Calculated properties

Y6MgSi2Se14 in P3 by r2SCAN shifted to the HSE06 gap -> refractive index at long wavelengths 2.69, electronic permittivity 7.26, refractive index at 589 nm 2.90, birefringence at long wavelengths 0.023, birefringence at 589 nm 0.025, Abbe number 10
Zr3Rh2PtZn3 in P-62m by DFT-r2SCAN -> electrons per atom (filled shells, Zr 4d) 3.2, band centre from the Fermi level (filled shells, Zr 4d) -2.40 eV, electrons per atom (filled shells, Rh 4d) 8.4, band centre from the Fermi level (filled shells, Rh 4d) -2.98 eV, electrons per atom (filled shells, Pt 5d) 9.2, band centre from the Fermi level (filled shells, Pt 5d) -3.67 eV
CaInPuCl6 in P-31c by r2SCAN+rVV10 -> net magnetic moment 0.56 μB/atom
Y2Fe9Al8 in R-3m by DFT-r2SCAN -> electrons per atom (filled shells, Y 4d) 2.4, band centre from the Fermi level (filled shells, Y 4d) -2.25 eV, electrons per atom (filled shells, Fe 3d) 6.8, band centre from the Fermi level (filled shells, Fe 3d) -2.36 eV, electrons per atom (filled shells, Al 3p) 2.4, band centre from the Fermi level (filled shells, Al 3p) -3.30 eV